Computed values

- Ba2HfTe2S2 (space group I4/mmm): r2SCAN+rVV10 shifted to the HSE06 gap refractive index at long wavelengths 2.78, electronic permittivity 7.73, refractive index at 589 nm 3.23, birefringence at long wavelengths 0.119, birefringence at 589 nm 0.087, onset of direct absorption at 1 per μm 1.61 eV
- SrPuBr4 (space group R-3m, No. 166): r2SCAN+rVV10 shifted to the HSE06 gap refractive index at long wavelengths 2.06, electronic permittivity 4.26, refractive index at 589 nm 2.24, birefringence at long wavelengths 0.107, birefringence at 589 nm 0.140, onset of direct absorption at 1 per μm 1.54 eV
- AgSbBr4 (space group C2/c, No. 15): r2SCAN+rVV10 shifted to the HSE06 gap refractive index at long wavelengths 2.38, electronic permittivity 5.65, refractive index at 589 nm 2.59, birefringence at long wavelengths 0.324, birefringence at 589 nm 0.522, Abbe number 7.3
- Ag4TeO5 (space group I4/m, No. 87): r2SCAN shifted to the HSE06 gap refractive index at long wavelengths 2.67, electronic permittivity 7.12, refractive index at 589 nm 2.66, birefringence at long wavelengths 0.009, birefringence at 589 nm 0.616, onset of direct absorption at 1 per μm 1.01 eV